DFT results

[Sr(C2H6O7P2)(H2O)5] dissolved in water, square antiprismatic, singlet, ligand bound by 1 alcohol OH and 2 phosphoryl O, protonated at coordinated alcohol O and phosphoryl O ×2; ligand, in any protonation state: 1-hydroxyethane-1,1-diphosphonate | ωB97M-V/SMD//B3LYP-D4 with no outer waters | Wiberg bond order from Sr to the ligand's phosphoryl O 0.06 | Wiberg bond order from Sr to the ligand's alcohol OH 0.04 | Wiberg bond order from Sr to water 0.05